DFT results

Compound & Symmetry & Functional & Lowest optical phonon at the zone centre (negative if imaginary) [cm⁻¹] \\
\hline
LaIrNi & #187 & PET-OMat-S (machine-learned potential) & 80.64 \\